| Formula | Space group | Case | Method | Remark | Result |
|---|---|---|---|---|---|
| MgIn2SiO6 | No. 148 | - | TASK | - | hole conductivity effective mass (directional harmonic mean) 2.162 m₀ |
| RbAlS2 | No. 71 | - | r²SCAN+D3(BJ) | - | hole conductivity effective mass (directional harmonic mean) 1.393 m₀; 50th-percentile optical transition energy 7.772 eV |
| SrTlO6Cl | No. 149 | - | MN15-L | doubtful | hole conductivity effective mass (directional harmonic mean) 6.529 m₀ |
| Ca5MgTe5S | No. 8 | - | DFT-PBEsol | - | hole conductivity effective mass (directional harmonic mean) 0.367 m₀ |
| ordered Cs0.5K0.5IO3 | No. 6 | biaxially strained by +1.5% in the (001) plane | DFT-PBEsol | - | hole conductivity effective mass (directional harmonic mean) 0.756 m₀; energy relative to the unstrained structure 1.106 meV per atom; average in-plane stress (σ_xx + σ_yy)/2 (tensile > 0) 0.823 GPa |
| C4H5BrN2O | P-1 | at 3 GPa | TASK | - | hole conductivity effective mass (directional harmonic mean) 2.396 m₀ |
| LiAgTlAlS4 | No. 82 | - | DFT-HSE06 | doubtful | hole conductivity effective mass (directional harmonic mean) 1.420 m₀ |
| PbCdF4 | No. 123 | - | DFT-r2SCAN | - | hole conductivity effective mass (directional harmonic mean) 2.291 m₀; Voigt–Reuss–Hill shear modulus 27.46 GPa; polycrystalline Young's modulus (Hill) 75.09 GPa; Poisson's ratio ν_H in the Hill approximation 0.367; longitudinal wave speed c_L in a polycrystal 4.241 km s⁻¹ |
| Ba2YNbO6 | No. 225 | biaxially strained by +2.4% in the (001) plane | DFT (LDA) | doubtful | hole conductivity effective mass (directional harmonic mean) 1.402 m₀ |
| C8H8BrNSe2 | No. 4 | - | rVV10 | doubtful | hole conductivity effective mass (directional harmonic mean) 4.263 m₀ |
| SbGaCl6 | No. 148 | - | DFT (LDA) | - | hole conductivity effective mass (directional harmonic mean) 1.553 m₀ |
| SbNSe | P21/c | +1% biaxial strain in the (001) plane | r²SCAN+D3(BJ) | doubtful | hole conductivity effective mass (directional harmonic mean) 0.311 m₀ |